Computed values

## VMoSi2Ge2 (space group Aem2, no. 39)
PBEsol results
isotropic aggregate VP: 7.294 km s⁻¹
speed of sound (shear waves, polycrystal): 4.529 km s⁻¹
ΘD (elastic): 620.7 K

## HfZr2CN2 (space group I4/mmm), (001) surface, 13.8 Å film
PBEsol results
γ_surf: 1.34 J m-2

## MgLaNi2Si2 (space group P-3m1), (11-20) surface, 4.1 Å film
PBEsol results
DOS within ~0.2 eV of EF: 0.836 states/eV per atom

## LuAlB2O6 (space group R-3, no. 148), Sn-for-Al substitution, site fraction 1/4
vdW-DF2 results
remark: doubtful: it includes the strain energy of another functional's geometry
ΔE_sub: 6.49 eV

## LuTaO4(001) surface (space group C2/m, no. 12), film 13.4 angstroms in thickness
MS1 results
E_vac − E_CBM: 3.75 eV

## In2PAs (space group Pmn21, no. 31)
r²SCAN results
calculated bandgap energy: 0.41 eV

## Sc2C (space group P-3m1, no. 164), Pb-for-Sc substitution, site fraction 1/18
HSE06 results
DOS within ~0.4 eV of EF: 0.511 states/eV per atom

## MgHf4In5 (space group P4/mmm, no. 123)
r²SCAN results
DOS within ~0.2 eV of EF: 0.468 states/eV per atom